Simulation summary

MgS3Sr2 (P-3m1), neutral interstitial Li (Li_{i}), supercell size: 24 atoms, reference: pure elements / LAK (remark: doubtful: it includes the strain energy of another functional's geometry) / E_form 2.02 eV
Hf4Se7Te (P3m1) / DFT (LDA) / near-Fermi-level density of states (DOS, window half-width ≈ 0.4 eV) 0.191 states/eV per atom
GaSi3Sr4 (Pmm2), Ge-for-Si substitution (GeSi) (site 1 of 3), 1 in every 12 substituted / DFT-PBEsol / near-Fermi-level density of states (DOS, window half-width ≈ 0.4 eV) 0.440 states/eV per atom
MgCu2Se2, (11-20) film, about 8 Å thick (on the ordered crystal's own axes), with S for the outermost Se / DFT (r2SCAN) / ionization energy 5.00 eV
AgAu4Pd4 (I4/mmm) / PET-MAD-S 1.6 (machine-learned potential) / ΔH_f -0.07 eV/atom
Co2Ni4Pt3 (C2/m), (001) slab, t_film = 11.1 Å / r2SCAN+rVV10 (remark: doubtful: it includes the strain energy of another functional's geometry) / surface energy γ 2.67 J m-2
BiGaIn2S6 (P2_1/m), (010) slab, t_film = 3.8 Å / DFT-PBEsol / surface energy γ 0.21 J m-2
S5SeZn6 (P31m), (10-10) slab, t_film = 17.2 Å / DFT-PBEsol / surface energy γ 0.47 J m-2
A15 Nb3Sn (Pm-3n), Hf substituting for Nb, 1 in 24 / hybrid DFT (HSE06) / near-Fermi-level density of states (DOS, window half-width ≈ 0.4 eV) 0.929 states/eV per atom
L12 Ni3Pt (Pm-3m), Bi-for-Ni substitution (BiNi), 1 in every 24 substituted / DFT-PBEsol (remark: doubtful) / net spin magnetic moment per cell 15.83 Bohr magnetons
Sc3Zr (C2/m), Nb substituting for Sc (site 1 of 3), 1 in 24 / PET-OMAD-S (machine-learned potential) / energy of substitution 0.31 eV
NiSe4Y5 (I4/m) / DFT (r2SCAN) / volume 23.9 Å3/atom
Au2GaY3 (P4/mmm), (110) slab, t_film = 5.0 Å / SG4 / near-Fermi-level density of states (DOS, window half-width ≈ 0.2 eV) 1.332 states/eV per atom
Al2GeSe (I-42d) / SCAN+rVV10 / theoretical largest spacing between adjacent energy levels near the Fermi level 1.457 eV / theoretical HOMO-LUMO energy gap ΔE_HL 1.457 eV
half-Heusler GePdZr, (110) slab, t_film = 4.3 Å / hybrid DFT (HSE06) / theoretical direct band gap 0.922 eV
Rh2Zr (Pnma), (100) slab, t_film = 8.3 Å / HSEsol / theoretical band gap 0.00 eV